Simulation summary

At the GGA-PBEsol level, a Ni dopant on an Al site in theta-Al2Cu (space group I4/mcm, No. 140) (Ni doping level: 3.12%) shows a density of states within about 0.4 eV of the Fermi level of 0.353 states/eV per atom.
At the r²SCAN level, N substituting for P in Sc2PAs (space group R-3m) (1 in 13) shows a density of states within about 0.4 eV of the Fermi level of 0.127 states/eV per atom.
At the AM05 level, Ni5Cu6 (space group C2/m, No. 12) shows a density of states within about 0.4 eV of the Fermi level of 1.219 states/eV per atom.
According to r²SCAN, In substituting for Si in Ca2Pt6Si3 (space group P31m) (1 in 9) has a density of states within about 0.4 eV of the Fermi level of 0.363 states/eV per atom.
At the SOGGA level, a Ta dopant on a Nb site in Ti4Nb4Rh (space group I4/mmm, No. 139) (1/12 substitution) shows a density of states within about 0.4 eV of the Fermi level of 1.361 states/eV per atom.
At the r2SCAN+D3(BJ) level, CuAl2-type In2Cu shows a density of states within about 0.4 eV of the Fermi level of 0.351 states/eV per atom.
At the r²SCAN level, TaNi6Zn (space group P4/mmm) shows a density of states within about 0.4 eV of the Fermi level of 0.746 states/eV per atom.
According to SCAN+rVV10, Si8C7Ge (space group Pmm2) has a density of states within about 0.4 eV of the Fermi level of 0.062 states/eV per atom.
According to r2SCAN+D3(BJ)-ATM, a F dopant on an O site (site 1 of 2) in six-layer hexagonal BaRuO3 (1/18 substitution) has a density of states within about 0.4 eV of the Fermi level of 0.624 states/eV per atom.
According to HSE12s, Sb substituting for Nb (5-fold site) in BaNb4O6 (space group Cmmm) (1 in 12) has a density of states within about 0.4 eV of the Fermi level of 0.177 states/eV per atom.
According to GGA-PBEsol, a Sb dopant on a Si site (6-fold site) in TaMoSi (space group P-62m, No. 189) (1/9 substitution) has a density of states within about 0.4 eV of the Fermi level of 0.365 states/eV per atom.
According to HSE, neutral antisite Zr on the Mn sublattice in HfZrMnFe (space group F-43m, No. 216) (32-atom host supercell) has a density of states within about 0.4 eV of the Fermi level of 0.383 states/eV per atom, a spin polarisation near the Fermi level of 10.89 %, a net spin moment of the cell of 3.383 μB and a largest spin moment on one atom of 1.018 μB.
According to HSE, a Sb dopant on an Al site (site 1 of 2) in D022 NbAl3 (1/27 substitution) has a density of states within about 0.4 eV of the Fermi level of 0.184 states/eV per atom.
At the GGA-PBEsol level, WRu2Ni (space group P4/mmm) shows a density of states within about 0.4 eV of the Fermi level of 0.708 states/eV per atom.
According to GGA-PBEsol, a Pb dopant on an Ir site in L12 NbIr3 (1/24 substitution) has a density of states within about 0.4 eV of the Fermi level of 0.428 states/eV per atom.
At the MS-B86bl level, Sc4FeRh3 (space group I4/mmm, No. 139) shows a density of states within about 0.4 eV of the Fermi level of 0.406 states/eV per atom.
According to GGA-PBEsol, a neutral Pt vacancy defect in Pt2CuAl (space group I4/mmm, No. 139) (32-atom host supercell) has a density of states within about 0.4 eV of the Fermi level of 0.267 states/eV per atom.
According to mTASK, V substituting for Cr in CrRh3 (space group Pm-3m) (1 in 8) has a density of states within about 0.4 eV of the Fermi level of 0.920 states/eV per atom, a spin polarisation near the Fermi level of 25.98 %, a net spin moment of the cell of 15.95 μB and a largest spin moment on one atom of 3.465 μB.
At the LDA level, a Ga dopant on a Si site in Ti2CSi MAX phase (Ga doping level: 25%) shows a density of states within about 0.4 eV of the Fermi level of 0.388 states/eV per atom.
At the r2SCAN+D3(BJ)-ATM level, TiCuAl5 (space group R3m, No. 160) shows a density of states within about 0.4 eV of the Fermi level of 0.547 states/eV per atom.
At the GGA-PBEsol level, a C dopant on a N site (next to 3 Hf and 3 V) in HfV3Ga2N2 (space group P3m1, No. 156) (1/8 substitution) shows a density of states within about 0.4 eV of the Fermi level of 0.661 states/eV per atom, a spin polarisation near the Fermi level of 1.63 % and a largest spin moment on one atom of 0.211 μB.
At the WC level, a neutral O interstitial defect in Ba2CaAu3Sn4 (space group P-4m2, No. 115) (30-atom host supercell) shows a density of states within about 0.4 eV of the Fermi level of 0.457 states/eV per atom.
At the mBEEF level, a Si dopant on a Sn site in tetragonal SnO (1/16 substitution) shows a density of states within about 0.4 eV of the Fermi level of 0.068 states/eV per atom.
At the HSE level, Sn4Sb3Te (space group Cmmm, No. 65) shows a density of states within about 0.4 eV of the Fermi level of 0.411 states/eV per atom.
According to GGA-PBEsol, a neutral Ge vacancy defect (site 3 of 3) in La2Pt3InGe4 (space group P-4m2, No. 115) (30-atom host supercell) has a density of states within about 0.4 eV of the Fermi level of 0.416 states/eV per atom.
At the rev-vdW-DF2 level, a Bi dopant on a Sn site (next to 4 Ge) in SnSiGe2 (space group P3m1, No. 156) (Bi doping level: 25%) shows a density of states within about 0.4 eV of the Fermi level of 0.228 states/eV per atom.
According to r2SCAN+SOC, Hf2Zn3Ga (space group Pmm2, No. 25) has a density of states within about 0.4 eV of the Fermi level of 0.405 states/eV per atom.
According to HSE, a neutral Al-on-Ni antisite in Ni2Cu5Al (space group Pbam) (32-atom cell) has a density of states within about 0.4 eV of the Fermi level of 0.271 states/eV per atom.
According to GGA-PBEsol, a Zn dopant on a Ta site (6-fold site) in epsilon-TaN (space group P-62m, No. 189) (1/18 substitution) has a density of states within about 0.4 eV of the Fermi level of 0.157 states/eV per atom.
At the GGA-PBEsol level, a neutral Bi vacancy defect (site 2 of 3) in Cu2Bi5O12 (space group C2/m, No. 12) (38-atom host supercell) shows a density of states within about 0.4 eV of the Fermi level of 0.414 states/eV per atom, a spin polarisation near the Fermi level of 1.65 %, a net spin moment of the cell of 2.916 μB and a largest spin moment on one atom of 0.676 μB.
According to GGA-PBEsol, Mn2Pd3Cu (space group P4/mmm, No. 123) (remark: not the ground state) has a density of states within about 0.4 eV of the Fermi level of 0.431 states/eV per atom, a spin polarisation near the Fermi level of -9.85 % and a largest spin moment on one atom of 3.794 μB.
At the r²SCAN level, a Ni dopant on a Cu site in BaCu2Si (space group R-3m, No. 166) (1/16 substitution) shows a density of states within about 0.4 eV of the Fermi level of 0.419 states/eV per atom.